Calculated properties

Compound	Case	Theory	Remark	Result
amorphous 1:3:6 indium-gallium-zinc oxide	O atom (of a hydroxyl; neighbours Zn at 2.08 Å (which has 5 O), Zn at 2.15 Å (5 O), In at 2.32 Å (6 O); H at 0.966 Å; 0.97 Å from the defect) at interstitial H (charge +1; as a hydroxyl; nearest metals Zn at 2.5 Å, Zn at 2.5 Å, Zn at 2.5 Å, In at 2.6 Å and Zn at 3.1 Å), 1 eV broadening, energy scale calibrated to ZnO's measured peak	r2SCAN with a full core hole	such values missed their lab check; a learned potential made the glass	O K-edge absorption onset at a cross section of 0.25 Mb 533.18 eV; center of gravity of the O K-edge absorption from 528 to 548 eV 539.50 eV; O K-edge XAS peak position (1st of 3 peaks) 534.9 eV; energy of the 2nd of 3 maxima in the oxygen K-edge X-ray absorption spectrum 539.7 eV; E_peak (O K-edge absorption, peak 3 of 3) 544.4 eV
amorphous ternary oxide containing indium and gallium in a mole ratio of 3 to 1	O atom (neighbours Ga at 1.90 Å (which has 3 O), Ga at 2.14 Å (4 O), In at 2.19 Å (6 O), In at 2.37 Å (6 O); 2.61 Å from the defect) at an O vacancy (charge 0; the missing O was bonded to 1 In and 2 Ga; nearest metals Ga at 1.6 Å, Ga at 1.9 Å, In at 2.0 Å, Ga at 3.2 Å and In at 3.2 Å), 1 eV broadening, energy scale calibrated to ZnO's measured peak	r2SCAN with half a core hole	such values missed their lab check; a learned potential made the glass	O K-edge absorption onset at a cross section of 0.25 Mb 531.01 eV; center of gravity of the O K-edge absorption from 528 to 548 eV 538.53 eV; O K-edge XAS peak position (1st of 4 peaks) 533.5 eV; energy of the 2nd of 4 maxima in the oxygen K-edge X-ray absorption spectrum 536.4 eV; E_peak (O K-edge absorption, peak 3 of 4) 538.3 eV; O K-edge XANES peak energy (peak 4 of 4) 539.7 eV